the gas-phase dissociative electron attachment e⁻ + RhMeCl2 → RhMeCl + Cl⁻ by B2GP-PLYP-D3(BJ)//ωB97X-D3(BJ) (remark: not checked against measurements; a ground state's spin is unsure) → thermodynamic threshold energy at 0 K -0.64 eV
cubic boron nitride, interstitial As atom, chemical potentials referenced to the elemental phases by r2SCAN with HSE06 band edges (remark: a lower state may be missing; not converged with the cell's size; the guest may have taken a host atom's site; not checked against measurements) → formation energy with the Fermi level at midgap 17.65 eV, stable charge state q at midgap EF 1 e
aqueous SiH2(GeH3)-GeH3 + HF2⁻ reaction (Si–Ge cleavage, SiGe cluster model), 1 M etchant, 3 more waters treated explicitly, associative channel by ωB97M-V/C-PCM//B3LYP-D4 (remark: this method missed its lab check) → G_rel of the 4th TS (2 hydrogen transfers, 25 °C, zero at separated reactants) 79.9 kJ/mol, ΔG(separated reactants → product complex) at 25 °C -46.8 kJ/mol
low-density a-InGaZnO4 (ρ = 5.24 g/cm³), Ga atom (bonded to 4 O; 3.63 Å from the defect) at an O vacancy holding one H (charge +1; as H on metal; the missing O was bonded to 2 In, 1 Ga and 1 Zn; nearest metals Ga at 1.8 Å, Zn at 2.0 Å, In at 2.5 Å, In at 3.1 Å and In at 3.7 Å) by LAK on r2SCAN geometries (remark: such values missed their lab check; a learned potential made the glass; the sign means little, as η is near 1) → ⁷¹Ga quadrupolar coupling constant C_Q -14.0 MHz
bare RuAl(110), N atom (bonded to 2 C and Si) of intact adsorbed SiH3(NiPr2), coverage 1.00 per nm² by RPBE ΔSCF on r2SCAN+rVV10 geometries (remark: not checked against measurements; at best metastable, as a reacted form is lower) → N 1s binding energy plus the adsorbate-free surface's work function, minus the 1s binding energy of N bonded to 2 C and Si in gaseous SiH3(NiPr2) -0.56 eV
pair of neutral N and Nb atoms in vacuum, lowest electronic state found, relative to the separated-atom limit by scalar-relativistic Hartree-Fock (remark: not checked against measurements) → interaction energy ΔE_int at 0.15 Å 9487.2 eV, interaction energy ΔE_int at 0.2 Å 5574.7 eV, interaction energy ΔE_int at 0.25 Å 3573.7 eV, interaction energy ΔE_int at 0.3 Å 2356.2 eV, interaction energy ΔE_int at 0.35 Å 1604.7 eV, interaction energy ΔE_int at 0.4 Å 1129.2 eV
gas-phase reaction Ta(NEt)Me3 → Ta(NEt)Me2 + Me by a collision-limit estimate on CCSD(T)//PBE0-D3(BJ) (remark: not checked against measurements) → log10 k∞ (s⁻¹), upper bound, 200 °C -19.2, log10 k∞ (s⁻¹), upper bound, 300 °C -12.7, log10 k∞ (s⁻¹), upper bound, 400 °C -8.2
initially clean anatase TiO2(101) after adsorption of 2.6 HF/nm², 1.16 nm² supercell by r2SCAN+rVV10 → avg. Bader partial charge, added F on 1 Ti -0.64 e, mean F-Ti bond distance for added F coordinated to 1 Ti 1.791 Å